Calculated properties

formula	space group	case	lab value	theory	remark	result
zinc-blende GeC	F-43m	P substituting for Ge, 1 in 16	-	BLYP+D3	doubtful	net spin magnetic moment per cell 0.000 μB; largest atomic spin magnetic moment 0.000 μB
GeSi₄	Cm	point defect In_{Ge} (site 2 of 2), substitution level 1/6	Si0.8Ge0.2 (alloy, amorphous): optical gap 1.62 eV (film, hydrogenated (a-Si1-xGex:H), glow discharge)	optB88-vdW	-	calculated largest Eg near the Fermi energy 0.545 eV; calculated gap between the highest occupied and lowest unoccupied levels 0.000 eV
ScSbS₃	-	point defect Pb_{Sc} in a sheet, 14.3% Pb doping	-	DFT-PBEsol	doubtful	E_vac − E_CBM 6.31 eV
carbon	-	point defect N_{C} in a sheet, 3.12% N doping	-	DFT-PBE	-	thickness between the outermost atoms 0.000 angstrom; mean dopant–neighbour distance over the 3 closest atoms 1.413 angstrom; ΔA_atom/A_atom -0.381 %